DFT results

compound & case & theory & result \\
\hline
activated complex in the gas-phase protolytic reaction between Co(CH$_2$CHCH$_2$)(CO)$_3$ and H$_2$O$_2$ that yields Co(OOH)(CO)$_3$ and CH$_3$CHCH$_2$ & triplet pathway & ωB97X-D3(BJ) & bond-breaking Co···C distance 2.24 Å; Mayer bond order of the scissile cobalt–carbon bond 0.64; bond-breaking H···O distance 1.21 Å; Mayer bond order of the scissile hydrogen–oxygen bond 0.44; interatomic distance R(Co-O) of the incipient bond 2.20 Å; Co–O Mayer bond order (forming bond) 0.31 \\
product complex for the gas-phase ligand-exchange reaction Co(CH$_2$CHCH$_2$)(CO)$_3$ + Al(C$_2$H$_5$)$_3$ → Co(C$_2$H$_5$)(CO)$_3$ + Al(CH$_2$CHCH$_2$)(C$_2$H$_5$)$_2$ & singlet spin state & ωB97X-D3(BJ) & d(Co–C) for the bond broken by the reaction 2.08 Å; Co-C MBO (bond broken on reaction) 0.80; d(Al–C) for the bond broken by the reaction 2.94 Å; Al-C MBO (bond broken on reaction) 0.11; d(Co–C) for the bond formed by the reaction 2.04 Å; Co–C Mayer BO (bond made in the reaction) 0.81 \\
intermediate of the gas-phase reaction CoCp2 + Si(OCH3)(OSiH3)3 → Co(CH3O)Cp + Si(OSiH3)3(cyclo[CHCHCHCHCH]) & doublet, with both the old and the new bonds; second reactant: a molecular model of a methoxy group; surface modeled: silica & ωB97X-D3(BJ) & d(Co–C) for the bond broken by the reaction 2.13 Å; Co-C MBO (bond broken on reaction) 1.05; d(Si–O) for the bond broken by the reaction 1.87 Å; Si-O MBO (bond broken on reaction) 0.61; d(Co–O) for the bond formed by the reaction 1.89 Å; Co–O Mayer BO (bond made in the reaction) 0.52 \\